Within r2SCAN meta-GGA, SrZn2O3 (space group Immm) is found to have an electron Frohlich coupling of 1.68, an electron polaron binding of 97 meV, an electron polaron mass of 0.42 m_e, a hole Frohlich coupling of 3.90, a hole polaron binding of 232 meV and a mean longitudinal polar phonon of 56 meV.

sarcopside-type Mg3(PO4)2 was studied in r2SCAN meta-GGA, where its electron Frohlich coupling equals 2.07, its electron polaron binding equals 172 meV, its electron polaron mass equals 0.71 m_e, its hole Frohlich coupling equals 8.97 and its mean longitudinal polar phonon equals 81 meV.

Within r2SCAN+rVV10 and r2SCAN, Mg(NH3)2Br2 (space group Pnma) is found to have an electron Frohlich coupling of 2.05, an electron polaron binding of 75 meV, an electron polaron mass of 0.52 m_e, a hole Frohlich coupling of 4.18, a hole polaron binding of 157 meV and a hole polaron mass of 4.0 m_e.